(1 0 1)-oriented θ-Al<sub>2</sub>Cu surface, 7.5 Å film; PBEsol; surface energy per unit area 1.31 J/m2
Zn<sub>4</sub>SeS<sub>2</sub>Te (Amm2); Stillinger-Weber (force field); bulk modulus 86 GPa
TiTaMo6 (P4/mmm), Zr substituting for Ti, 1 in 4; MS2; density of states N(E) averaged over approximately E<sub>F</sub> ± 0.4 eV 0.629 states/eV per atom
InCuGa<sub>2</sub>O<sub>4</sub> (P-6m2), Al at the Ga position, 1 in 8; r2SCAN (remark: doubtful: it includes the strain energy of another functional's geometry); substitutional energy -2.83 eV
Sc<sub>2</sub>YGaN<sub>4</sub> (Pmmm); PBEsol (remark: doubtful); electron effective mass m* 0.21 m0
(1 1 0)-oriented TiRuTe surface (F-43m), 8.6 Å film; WC (remark: doubtful: it includes the strain energy of another functional's geometry); surface energy per unit area 1.48 J/m2
V3BiSb (R-3m); optB86b-vdW; density of states N(E) averaged over approximately E<sub>F</sub> ± 0.4 eV 0.918 states/eV per atom
(1 0 0)-oriented rutile GeO<sub>2</sub> surface (P4<sub>2</sub>/mnm), 8.9 Å film; PBEsol; CBM depth below vacuum 6.31 eV
Hf2Se3Te (P21/m), neutral O interstitial, 24-atom cell; PBE+D3(BJ); maximum host-atom displacement 0.838 Å
Hf<sub>4</sub>GeSiN<sub>8</sub> (C2/m); SevenNet-l3i5 (machine-learned potential); isotropic shear modulus μ (Hill approximation) 71.05 GPa; Young's modulus E in the Hill approximation 190.6 GPa; maximum zone-centre phonon frequency ω<sub>max</sub> of the modelled cell 780.6 cm-1; ν<sub>H</sub> 0.341; polycrystalline longitudinal sound velocity 5.678 km s⁻¹; shear sound speed (polycrystalline) 2.787 km s⁻¹
Y<sub>2</sub>TaNbO<sub>8</sub> (P-1); SevenNet-0+D3(BJ) (machine-learned potential); isotropic shear modulus μ (Hill approximation) 74.32 GPa; Young's modulus E in the Hill approximation 194.9 GPa; maximum zone-centre phonon frequency ω<sub>max</sub> of the modelled cell 790.8 cm-1
CoNiAl<sub>3</sub> (R3m), Zn at the Ni position, 14.3% Zn; PBEsol; density of states N(E) averaged over approximately E<sub>F</sub> ± 0.4 eV 0.784 states/eV per atom; DOS spin polarization near E<sub>F</sub> -29.45 %; largest on-site spin moment 1.138 μB